transition-state theory on HSE06-D3(BJ)//r2SCAN+rVV10 gives the reaction Ru(tmm)(CO)3 → Ru(tmm)(CO)2* + CO (Ru(tmm)(CO)3 = tricarbonyl(trimethylenemethane)ruthenium) at a full inhibitor layer of ethanol (bound by EtOH + OH* → C2H5O* + H2O; 5.9 per nm²), less one molecule per cell, on amorphous HfO2 with 6.7 OH per nm² (1.19 nm² cell, gas at 10 Pa) (remark: not checked against measurements; one patch of a glass that a learned potential made; with estimated vibrations) a log10(net TOF / s⁻¹) at 150 °C, without competing reactions of -23.5, a log10(net TOF / s⁻¹) at 250 °C, without competing reactions of -19.0 and a log10(net TOF / s⁻¹) at 350 °C, without competing reactions of -16.0.
transition-state theory on rev-vdW-DF2//r2SCAN+rVV10 gives the reaction [C2H3O2]* + WF6 → F* + [C2H3O2]WF5 at a full inhibitor layer of acetic acid (bound by AcOH + OH* → C2H3O2* + H2O; 3.4 per nm²) on amorphous SiO2 with 4.1 OH per nm² (1.45 nm² cell, gas at 10 Pa) (remark: not checked against measurements; an unconfirmed saddle; one patch of a glass that a learned potential made; the slab has a lower form; with estimated vibrations) a log10(net TOF / s⁻¹) at 250 °C, without competing reactions of -12.3, a log10(net TOF / s⁻¹) at 400 °C, without competing reactions of -9.8 and a log10(net TOF / s⁻¹) at 550 °C, without competing reactions of -8.2.